Simulation summary

## C5Ta3Zr2 in I4/mmm
MACE-MPA-0 (machine-learned potential) results
c44: 191.2 GPa
Poisson's ratio (Voigt–Reuss–Hill average): 0.234
longitudinal wave speed c_L in a polycrystal: 7.446 km s⁻¹
isotropic aggregate V_S: 4.386 km s⁻¹
Debye temperature from elastic constants: 634.2 K

## Cl5Fr4IK2 in P-3m1
PET-MAD-S 1.6 (machine-learned potential) results
c44: 7.57 GPa
highest Γ-point phonon frequency of the simulation cell: 154.5 cm-1
mixing energy relative to Fr2KI3 and Fr2KCl3 in the P-3m1 structure: 8.862 meV atom⁻¹
Poisson's ratio (Voigt–Reuss–Hill average): 0.320
longitudinal wave speed c_L in a polycrystal: 2.238 km s⁻¹
isotropic aggregate V_S: 1.151 km s⁻¹

## Co2RhSc4Zn in R-3m
PET-OMat-S (machine-learned potential) results
c44: 48.23 GPa
Poisson's ratio (Voigt–Reuss–Hill average): 0.307

## TiW8 in I4/mmm
EAM (force field) results
c44: 149.6 GPa
Poisson's ratio (Voigt–Reuss–Hill average): 0.280
longitudinal wave speed c_L in a polycrystal: 5.144 km s⁻¹
isotropic aggregate V_S: 2.842 km s⁻¹
Debye temperature from elastic constants: 374.1 K

## SeTeTlY in P-6m2
PET-OMAD-S (machine-learned potential) results
c44: 23.30 GPa
Poisson's ratio (Voigt–Reuss–Hill average): 0.274
longitudinal wave speed c_L in a polycrystal: 3.076 km s⁻¹
isotropic aggregate V_S: 1.716 km s⁻¹
Debye temperature from elastic constants: 182.5 K

## Ag3Ga2AlSe6 in I-4
PET-OMat-S+D3(BJ) (machine-learned potential) results
c44: 13.71 GPa
Poisson's ratio (Voigt–Reuss–Hill average): 0.394
longitudinal wave speed c_L in a polycrystal: 3.699 km s⁻¹
isotropic aggregate V_S: 1.545 km s⁻¹
Debye temperature from elastic constants: 179.0 K

## N8Nb3Ta4Zr in P3m1
GGA-PBEsol results
c44: 201.7 GPa
Poisson's ratio (Voigt–Reuss–Hill average): 0.248

## AlPtRuTi in P4mm
PET-OMat-S (machine-learned potential) results
c44: 83.63 GPa
Poisson's ratio (Voigt–Reuss–Hill average): 0.324
longitudinal wave speed c_L in a polycrystal: 5.349 km s⁻¹
isotropic aggregate V_S: 2.730 km s⁻¹
Debye temperature from elastic constants: 371.7 K